First-principles data

When an Al atom (bonded to 3 O at 1.65 to 1.72 Å; 2.2 Å from the defect's centre; 6.9 Å into the amorphous Al2O3 from the other interface) at an O vacancy (charge +2; 6.7 Å into the amorphous Al2O3 from the interface) in a stack of Al₂O₃ layer on the (001) surface of silicon is calculated with HSE06 hybrid DFT (remark: one small model of the interface; includes a wider rearrangement of the stack; atoms move off their sites), the intrinsic-atomic-orbital (IAO) charge of Al (ground state) is 1.48 e.